Computed values

Q: What does r2SCAN give for GeS2 [P41212]?
A: The lowest zone-centre optic mode frequency (negative when imaginary) is 47.75 1/cm.